Simulation summary

Calculations on tantalum incorporated on the silicon sublattice in ordered Si0.5Ge0.5 (Pmma, orthorhombic) (1 in 16) with rSCAN yield a net spin moment of the cell of 1 μB and a largest spin moment on one atom of 0.535 μB.

With WC, we obtain for a neutral silicon antisite on the germanium site in ordered TiSi0.5Ge0.5 (C2/m, monoclinic) (under +2.4% of biaxial strain in the (001) plane (on the ordered crystal's own axes), 36-atom cell, from the pure elements) (remark: doubtful: it includes the strain energy of another functional's geometry) a formation energy of -0.23 eV.

Calculations on a sheet of MnZnCl4 (C2/m) (1 layer) with vdW-DF yield a net magnetic moment of 0.83 μB per atom.

Calculations on ordered Hf0.75Ti0.25C (Cmmm, orthorhombic) with DFT (PBEsol) yield a lattice constant a of 6.415 Å, a lattice constant b of 9.077 Å and a lattice constant c of 3.214 Å.